Compound, Space group, Functional, Average net Bader charge per K atom [e], Average net Bader charge per Sr atom [e], Average net Bader charge per Np atom [e], Average net Bader charge per O atom [e]
K₂Sr₂NpO₆, C2/m, r2SCAN+U, 0.84, 1.58, 2.74, -1.26